Calculated properties

compound; symmetry; theory; ω_p [eV]; Fermi velocity v_F (rms) [×10⁵ m/s]; resistivity–mean free path product (ρλ) [×10⁻¹⁶ Ω m²]; ħω_p,min [eV]; maximum plasma energy ħω_p [eV]; figure of merit ρλ along the optimal transport axis [×10⁻¹⁶ Ω m²]
Co2HfPd; #123; r²SCAN; 3.90; 3.93; 15.4; 3.88; 3.94; 14.1